1. TiMoP2 (space group P-6m2): GGA-PBEsol formation energy -0.99 eV/atom
2. Zn4TeS3 (space group I-42m, no. 121): r²SCAN formation energy -0.84 eV/atom
3. Ta2Mo (space group P-3m1, no. 164): r²SCAN formation energy -0.11 eV/atom
4. SrPdN (space group P4/mmm, no. 123): r²SCAN formation energy -0.56 eV/atom
5. Sr5TlGe2 (space group I4/mcm, no. 140): r²SCAN formation energy -0.59 eV/atom
6. NaTcSiO6 (space group F-43m, no. 216): r²SCAN formation energy -1.86 eV/atom
7. Pb4Er4HgS11 (space group C2/m): GGA-PBEsol formation energy -1.29 eV/atom
8. 2H-AgAlO2: r²SCAN formation energy -2.18 eV/atom